Sc2Cu2Ga (P4/mbm, tetragonal); PBEsol; volume per atom: 16.5 Å3/atom
SbTeSe4 (C2/c, monoclinic); rev-vdW-DF2; volume per atom: 26.8 Å3/atom
Sc6BC (P2/m, monoclinic), -0.8% biaxial strain in the (001) plane; PBEsol; volume per atom: 19.5 Å3/atom
TiNbSb (P4/nmm, tetragonal); HISS; volume per atom: 18.1 Å3/atom